Computed values

| crystal | system | functional | remark | diffusion energy barrier [eV] | migration volume (positive if pressure raises the barrier) [Å³] | strain derivative of the migration barrier for biaxial strain in the (001) plane (tensile positive) [meV/%] | minimum strain derivative of the migration barrier over orientations, uniaxial stress along [110] (tensile strain positive) [meV/%] | upper limit over orientations of the slope of hopping barrier versus tensile strain, uniaxial loading along [110] [meV/%] |
|---|---|---|---|---|---|---|---|---|
| 3C-SiC | Al hopping between interstitial positions, path: the lowest for long-range travel, charge +3 | PBEsol | not checked against measurements | 2.85 | 1.6 | -29 | -57 | 27 |